First-principles data

Q: What does optB88-vdW give for Ca₂PtPdSn₄ (space group Amm2, #38)?
A: The density of states within about 0.4 eV of the Fermi level is 0.355 states/eV per atom.

Q: What does vdW-DF3-opt2 give for Cu₃AsS₄ (space group P4̄3m, #215)?
A: The density of states within about 0.4 eV of the Fermi level is 0.386 states/eV per atom.

Task: estimate the DFT (LDA) result for a neutral Sn-on-Ag antisite in Ag3Sn (space group P63/mmc) (24-atom cell).
Answer: density of states within about 0.4 eV of the Fermi level 0.279 states/eV per atom

Q: What does DFT (PBEsol) give for CaLaInSn (space group F-43m)?
A: The density of states within about 0.4 eV of the Fermi level is 0.672 states/eV per atom.

Q: What does optB88-vdW give for La₃Ni₃Au₃Sn₅Sb (space group P2, #3) (far pair)?
A: The density of states within about 0.4 eV of the Fermi level is 0.439 states/eV per atom.

Q: What does DFT (r2SCAN) give for a Ge-on-Ga substitution (Ge_Ga) (site 4 of 4) in Ga₄AlAsSb₄ (space group R3m, #160) (8.33% Ge)?
A: The density of states within about 0.4 eV of the Fermi level is 0.137 states/eV per atom.

Task: estimate the GAM result for Sn₆As₂Se₃S (space group P1̄, #2).
Answer: density of states within about 0.4 eV of the Fermi level 0.407 states/eV per atom

Q: What does DFT (r2SCAN) give for a neutral Rh monovacancy (V_Rh) (4-fold site) in Ba₂Rh₃IrSn₄ (space group P4̄m2, #115) (30-atom cell)?
A: The density of states within about 0.4 eV of the Fermi level is 0.581 states/eV per atom.

Q: What does DFT (PBEsol) give for an Au-on-Pt substitution (Au_Pt) (next to 8 Nb and 4 Pt) in Nb₂Pt₃ (space group C2/m, #12) (1 in 21)?
A: The density of states within about 0.4 eV of the Fermi level is 0.621 states/eV per atom.

Task: estimate the DFT (PBEsol) result for a neutral Al monovacancy (V_Al) (4-fold site) in BaMgAl₂Si (space group Imm2, #44) (25-atom cell).
Answer: density of states within about 0.4 eV of the Fermi level 0.360 states/eV per atom

Q: What does DFT (r2SCAN) give for a Pt-on-Au substitution (Pt_Au) (site 1 of 2) in AuIn₂ (space group P31m, #157) (1 in 9)?
A: The density of states within about 0.4 eV of the Fermi level is 0.406 states/eV per atom.

Q: What does DFT (r2SCAN) give for a Zn-on-Co substitution (Zn_Co) in inverse Heusler Mn₂CoGe (1 in 8) (remark: doubtful)?
A: The density of states within about 0.4 eV of the Fermi level is 0.539 states/eV per atom, the spin polarisation near the Fermi level is 16.26 %, the net spin moment of the cell is 21.26 μB and the largest spin moment on one atom is 3.503 μB.

Task: estimate the hybrid DFT (HSE06) result for a neutral Pt monovacancy (V_Pt) in BaPtZn₃ (space group I4mm, #107) (25-atom cell).
Answer: density of states within about 0.4 eV of the Fermi level 0.452 states/eV per atom

Task: estimate the DFT (PBEsol) result for a neutral Co antisite on the Ni site (Co_Ni) (next to 9 Co and 3 Ni) in Co₁₃Ni₃ (space group Amm2, #38) (32-atom cell).
Answer: density of states within about 0.4 eV of the Fermi level 0.955 states/eV per atom, spin polarisation near the Fermi level -53.70 %, net spin moment of the cell 46.58 μB and largest spin moment on one atom 1.667 μB

Task: estimate the DFT (PBEsol) result for Ti6RuSi11 (space group P1) (far pair).
Answer: density of states within about 0.4 eV of the Fermi level 0.491 states/eV per atom and interaction energy of the pair (negative for attraction) -0.241 eV

Q: What does hybrid DFT (HSE06) give for a neutral La vacancy (next to 1 Ge and 5 Se) in La5GeSe4 (space group I4/m) (30-atom cell)?
A: The density of states within about 0.4 eV of the Fermi level is 0.326 states/eV per atom.